DFT results

Cu(100) (clean surface), surface Cu atom (bonded to 8 Cu, and to Cl of the adsorbate; level with the adsorbate-free surface's top heavy atom; one of 4 alike) beside reacted MoO2Cl2 (split into ClMoO2 (on Cu) and Cl (on Cu)), surface concentration Γ = 0.99 nm⁻² by PBEsol ΔSCF on r2SCAN+rVV10 geometries (remark: its lab check passed, but had no case like this; other products may be lower) => Cu 2p3/2 BE (vs. EF, one-point calibration to experiment) 932.54 eV, copper 2p3/2 core-electron binding energy shift (ΔCEBE) from the same level in the substrate -0.27 eV